Calculated properties

Crystal & Symmetry & System & Functional & Electronic DOS in a window of about ±0.4 eV centered on the Fermi energy [states/eV per atom] & DOS spin polarization near E$_F$ [%] & net spin magnetization integrated over the cell [μ_B] & Largest local spin magnetic moment μ$_{spin}$ [μ_B] \\
\hline
Fe3Ni4Ga & I4/mmm & neutral Ni-on-Ga antisite, 32-atom cell & N12 & 0.948 & -58.96 & 38.86 & 2.582 \\